{"compound": "gaseous MgBr2⁻", "system": "doublet, anion of: magnesium dibromide", "method": "ωB97X-D3(BJ)", "harm. freq. (mode 1/3, ascending) [1/cm]": 72, "harm. freq. (mode 2/3, ascending) [1/cm]": 261, "harm. freq. (mode 3/3, ascending) [1/cm]": 345}